Calculated properties

At the HISS level, Sc on the Hf site in monoclinic hafnium oxide [P2₁/c] (total magnetic moment 1 μB for q = 0 and 0 μB for q = -1) (remark: the same atoms are lower as another defect; the host also self-traps holes; from an extrapolated curve; such barriers missed their lab check, and real ones can be far lower) shows a classical capture barrier from the configuration-coordinate curves (hole capture at charge -1) of 0.01 eV and a Marcus capture barrier (hole capture at charge -1) of 0.02 eV.

At the r2SCAN on HSE06 geometries level, a defect pair of N on the O site and C on the Al site in sapphire (alumina) (charge -1, spin 1/2, about C1 symmetry, nucleus: Al with 5 O at 1.76 to 2.08 Å and 1 N at 1.99 Å, 2.96 Å from the atom with the most spin) (remark: this charge is never the stable one) shows a quadrupole coupling eQVzz/h of ²⁷Al of -4.82 MHz and a net spin on the atom (in its Voronoi cell) of 0.022 electrons.

According to DFT (r2SCAN), the a+c mixed-character threading dislocation in indium nitride [P6₃mc] (Burgers vector 1/3⟨11-23⟩, line along [0001], glide plane (1-100), core structure: 5/7 ring, dipole array with cores 21 Å apart) (remark: this method missed its lab check; the cell has little or no gap, so it may not be converged; the lowest core is split in two, so its energy depends on the cell; the structures' cores lie at unlike spacings) has a core energy above that of the lowest structure in r2SCAN of 0.199 eV/Å.

At the ωB97X-D3(BJ) level, gaseous TaCl(NMe2)⁺ (triplet, cation of: chloro(dimethylamido)tantalum) (remark: a ground state's spin is unsure) shows a zero-point energy of 2.265 eV.

At the DFT (r2SCAN) level, a Si dangling bond (backed by three Si, a model of the Pb1 centre) near the interface of Si₄O₅N₂ on a Si(001) substrate (1.0 Å into the Si from interface 2, total charge 0, reaction: Si-H + H2O → Si-OH + H2) (remark: one path at one site in one model; the bonds that change differ from those named; the products have a lower arrangement; not checked against measurements) shows an energy of the final state relative to the neutral passivated site alone and H2O in the gas of 0.35 eV.

According to DFT (r2SCAN), a Ga atom (bonded to 4 O; 3.70 Å from the defect) at an O vacancy holding two H (charge +2; as one H on metal and a hydroxyl; the missing O was bonded to 1 In, 1 Ga and 1 Zn; nearest metals Ga at 1.8 Å, In at 2.1 Å, Zn at 2.6 Å, Ga at 3.1 Å and Zn at 3.8 Å) in amorphous InGaZnO4 of low density (4.75 g/cm³) (remark: not checked against measurements; a learned potential made the glass; without the cell's charged background, about 0.2 eV higher per unit of positive charge; with the core hole its sign may differ) has an initial-state Ga 1s binding-energy shift (relative to its element's mean in the defect-free film) of 0.57 eV and an initial-state Ga 1s binding-energy shift (relative to the same atom without the defect) of 0.28 eV.

At the r2SCAN with a full core hole level, the mean spectrum of 8 random O atoms in amorphous In-Ga-O with In:Ga = 1:1 (defect-free, melt-quenched sample 2, broadened by 1 eV, energy scale aligned to the experimental peak of ZnO) (remark: such values missed their lab check; a learned potential made the glass) shows an onset of the O K-edge absorption (where the cross-section reaches 0.25 Mb) of 531.99 eV, a centroid of the O K-edge absorption (over 528 to 548 eV) of 538.49 eV, a peak energy of the O K-edge absorption (1st of 2 peaks) of 534.7 eV and a peak energy of the O K-edge absorption (2nd of 2 peaks) of 537.9 eV.

At the RPBE//r2SCAN+rVV10 level, GaAs(110) + 1.5 Cl/nm² (adsorbed on the bare surface) (1.35 nm² surface cell) (remark: r2SCAN+rVV10 missed its lab check on level shifts) shows a shift of the vacuum level from the unmodified surface (against the potential deep in the slab) of 0.43 eV.